First-principles data

When gaseous PdCp2 (name: bis(cyclopentadienyl)palladium) is calculated with B2GP-PLYP-D3(BJ)//ωB97X-D3(BJ) (remark: a ground state's spin is unsure), the ΔE(triplet → singlet) excluding zero-point energy is -0.18 eV.